Calculated properties

| compound | space group | theory | result |
|---|---|---|---|
| La4GeSbSe2 | P2/m, No. 10 | r2SCAN+rVV10 | size of the Sb NMR quadrupolar coupling CQ 29.7 MHz; highest Sb NQR frequency 8.18 MHz |
| La2ZrTe5 | Pnma | r2SCAN+rVV10 | calculated bandgap 0.59 eV |
| CuCoSb | P4/nmm, No. 129 | r2SCAN meta-GGA | density of states at the Fermi level with spin-orbit coupling 0.35 per eV per atom |
| Np3PbRb4O12 | Im-3m, No. 229 | r2SCAN+U | average QTAIM atomic volume of Rb 23.0 Å3; average QTAIM atomic volume of Pb 20.0 Å3; average QTAIM atomic volume of Np 14.1 Å3; average QTAIM atomic volume of O 14.8 Å3 |
| ZrNF | P2_1/c, No. 14 | r2SCAN meta-GGA | E(VB) − E(VB−1) 0.00 eV |
| ThH2Se | Pmmn, No. 59 | r2SCAN meta-GGA | E(VB) − E(VB−1) 0.40 eV |
| Np3S6H | Cmc2_1, No. 36 | r2SCAN meta-GGA | average QTAIM atomic volume of Np 19.7 Å3; average QTAIM atomic volume of H 6.6 Å3; average QTAIM atomic volume of S 27.6 Å3 |
| Y3ScC2Se2 | P3m1 | r2SCAN meta-GGA | E(VB) − E(VB−1) 0.00 eV |
| Sn2Au2Ca | P4/nmm, No. 129 | r2SCAN meta-GGA | ωp 5.29 eV; rms electron group velocity at EF 8.61 ×10⁵ m/s; product of resistivity and mean free path 15.7 ×10⁻¹⁶ Ω m²; plasma frequency along the direction where it is lowest 5.10 eV; maximum plasma frequency 5.38 eV; ρλ product along the best axis 14.8 ×10⁻¹⁶ Ω m² |
| Ti4HfSe8 | R-3m, No. 166 | r2SCAN meta-GGA | ρλ figure of merit along the worst transport axis 65.3 ×10⁻¹⁶ Ω m²; spin polarisation of the current -33 % |
| C15H11NO2S6 | P-1 | r2SCAN+SOC | electronic band gap at the r2SCAN+SOC level 1.77 eV |
| mariinskite (Cr2BeO4) | - | r2SCAN+U | net magnetic moment μ 0.00 μ_B/atom |
| RuFeTe4 | P2/m, No. 10 | r2SCAN meta-GGA | density-of-states mass of conduction electrons 1.8 m_e; CB effective density of states at 300 K 6e+19 per cm³; splitting between the lowest and second-lowest conduction bands 0.01 eV; effective mass of a hole (m*h) 0.49 m_e; hole density-of-states effective mass 0.76 m_e; effective density of states in the valence band at 300 K 1.7e+19 per cm³ |
| Au3Sr2Ge | Pmm2, No. 25 | r2SCAN meta-GGA | reflectivity for light of wavelength 450 nm 44 %; reflectivity for light of wavelength 550 nm 45 %; reflectivity for light of wavelength 633 nm 48 %; reflectivity for light of wavelength 650 nm 49 % |
| Sc2HfCo9 | R-3m | r2SCAN meta-GGA | ρλ figure of merit along the worst transport axis 14.7 ×10⁻¹⁶ Ω m²; spin polarisation of the current 61 % |
| ReCrSrO6 | P312, No. 149 | r2SCAN+U | minimum Re–O interatomic distance 1.88 angstrom; minimum Cr–O interatomic distance 1.97 angstrom; minimum Sr–O interatomic distance 2.53 angstrom |